First-principles data

Task: estimate the VASP (PBEsol with hybrid band edges) result for silicon–germanium containing 30% germanium and 10^20 gallium atoms/cm³, annealed at 725 °C following growth at 900 °C in a hydrogen ambient of 10^0 bar.
Answer: log₁₀ of the valence-band hole concentration in cm⁻³ 20.00 and acceptor level above the valence band maximum 0.0326 eV

Task: estimate the VASP (PBEsol with hybrid band edges) result for boron-doped 4H-SiC with a doping concentration of 10^19.5 cm⁻³, grown at 2200 °C, an anion share of 0.9 and a hydrogen pressure of 10^−1 bar (remark: hydrogen from H2 or its compound with the anion, whichever gives it the lower chemical potential).
Answer: log₁₀ of the valence-band hole concentration in cm⁻³ 16.82, log10 of the compensating charge concentration in cm⁻³ 17.18 and thermodynamic supersaturation -0.115 eV